First-principles data

Within SevenNet-0 (machine-learned potential), Pb2ZrTiO6 in Pmm2 (+0.75% uniaxial strain along [100]) is found to have a ΔE vs. the undeformed cell of 0.278 meV/atom and a stress along the uniaxial loading direction (positive for tension) of 0.828 GPa.

perovskite KMgH3 (under biaxial strain of +1.5% in the (001) plane) was studied in SevenNet-l3i5 (machine-learned potential), where its ΔE vs. the undeformed cell equals 1.226 meV/atom and its mean biaxial stress (tension positive) equals 0.987 GPa.

trigonal Se (under biaxial strain of -1% in the (0001) plane) was studied in PET-MAD-S 1.6+D3(BJ) (machine-learned potential) (remark: doubtful: it relaxed to a cell whose proportions differ from the given one's by over 8%), where its ΔE vs. the undeformed cell equals 0.294 meV/atom and its mean biaxial stress (tension positive) equals -0.178 GPa.

Within DFT (PBE), BaSbCl in Cc (+1% uniaxial strain along [010]) is found to have a ΔE vs. the undeformed cell of 0.119 meV/atom and a stress along the uniaxial loading direction (positive for tension) of 0.111 GPa.

Within SevenNet-0 (machine-learned potential), PbSi3C2Ge2 in Pm (+2% uniaxial strain along [001], other dimensions held) is found to have a ΔE vs. the undeformed cell of 2.689 meV/atom and a stress along the uniaxial loading direction (positive for tension) of 2.425 GPa.

Within DFT (PBE), Ruddlesden-Popper Ba2SnO4 in I4/mmm (-3.6% biaxial strain in the (001) plane) is found to have a ΔE vs. the undeformed cell of 27.91 meV/atom and a mean biaxial stress (tension positive) of -7.772 GPa.

Fe3NiB2 in Fmm2 (+3.6% shear, axes [100] and [010]) was studied in MACE-MPA-0 (machine-learned potential), where its ΔE vs. the undeformed cell equals 4.202 meV/atom and its shearing stress (τ) equals 4.168 GPa.

Within DFT (PBEsol), Cd3Se2Te in Cmc21 (under biaxial strain of +2% in the (010) plane) is found to have a ΔE vs. the undeformed cell of 5.392 meV/atom and a mean biaxial stress (tension positive) of 1.527 GPa.

CsO3Cl in R3m ((11-20) in-plane biaxial strain of +1.5%, no out-of-plane cell relaxation) was studied in DFT (PBE), where its ΔE vs. the undeformed cell equals 0.145 meV/atom and its mean biaxial stress (tension positive) equals 0.363 GPa.

Within DFT (PBEsol), BaSrHf2O6 in Fm-3m ((001) in-plane biaxial strain of +3%, no out-of-plane cell relaxation) is found to have a ΔE vs. the undeformed cell of 30.38 meV/atom and a mean biaxial stress (tension positive) of 10.88 GPa.

Within PET-OMAD-S (machine-learned potential), RbYCdN2 in P222 (+2.4% biaxial strain in the (100) plane) is found to have a ΔE vs. the undeformed cell of 7.695 meV/atom and a mean biaxial stress (tension positive) of 2.062 GPa.

Within PBE+D3(BJ), BeZnSeTe in Pmm2 (+3.6% biaxial strain in the (100) plane) is found to have a ΔE vs. the undeformed cell of 10.94 meV/atom and a mean biaxial stress (tension positive) of 2.069 GPa.

Within DFT-LDA, Hf3ZrO8 in Pmm2 (ε_[001] = -1%, uniaxial) is found to have a ΔE vs. the undeformed cell of 1.340 meV/atom and a stress along the uniaxial loading direction (positive for tension) of -3.724 GPa.

Within PET-OMAD-S (machine-learned potential), AuCuSn2 in R3 (+1% biaxial strain in the (0001) plane) is found to have a ΔE vs. the undeformed cell of 1.661 meV/atom and a mean biaxial stress (tension positive) of 1.298 GPa.

Zn2SeTe in P-4m2 (ε_[110] = +1%, uniaxial) was studied in PET-MAD-S 1.6+D3(BJ) (machine-learned potential), where its ΔE vs. the undeformed cell equals 0.319 meV/atom and its stress along the uniaxial loading direction (positive for tension) equals 0.445 GPa.

Within MACE-MPA-0 (machine-learned potential), VMoN2 in P-6m2 (ε_[11-20] = +1.5%, uniaxial) is found to have a ΔE vs. the undeformed cell of 2.483 meV/atom and a stress along the uniaxial loading direction (positive for tension) of 5.619 GPa.